Task: estimate the SevenNet-l3i5 (machine-learned potential) result for CrY$_{2}$N in R-3m.
Answer: compression modulus 55 GPa

Task: estimate the DFT (r2SCAN) result for Ru (remark: without LO-TO splitting).
Answer: highest Γ-point phonon frequency 258 cm⁻¹